Calculated properties

r²SCAN+rVV10 on rev-vdW-DF2 geometries gives an ordered monolayer of the alcohol C18H38O (R-OH → RO* + ½ H2, R = octadecyl) on bare Ta(110) (remark: this kind of calculation missed its lab check) a packing density with the lowest energy per molecule (out of 3.72, 4.35 and 5.21) of 3.72 molecules/nm². r²SCAN+rVV10//rev-vdW-DF2 gives Cl adsorbed as a single atom on CoAl(110) with Al/Co termination and 13.2 Al per nm² preadsorbed (0.91 nm² cell) (remark: the same calculation in rev-vdW-DF2 missed its lab check on clean surfaces; the surface itself rearranges; the slab's lower magnetic state isn't used) an adsorption energy (negative if bound) of -4.19 eV and a change in adsorption energy from the clean surface (positive if weaker) of -0.20 eV.